Calculated properties

The reaction [C4H9O3P]H* + Ru(EtCp)(dmpd) → [C4H9O3P]Ru(EtCp)* + Hdmpd (Ru(EtCp)(dmpd) = (2,4-dimethylpentadienyl)(ethylcyclopentadienyl)ruthenium) at a full inhibitor layer of butylphosphonic acid (bound by BuPO3H2 + OH* → PC4H10O3* + H2O; 3.4 per nm²), less one molecule per cell, on amorphous SiO2 with 4.1 OH per nm² (1.45 nm² cell, gas at 10 Pa) was studied in transition-state theory on ωB97M-V//r²SCAN+rVV10 (remark: not checked against measurements; one patch of a glass that a learned potential made; the slab has a lower form; with estimated vibrations), where its E$_{a}$ for desorption of the gaseous product (Arrhenius, 250 °C) equals 1.65 eV and its 250 °C desorption rate constant of the gaseous product, as log10(k/s⁻¹) equals 3.7.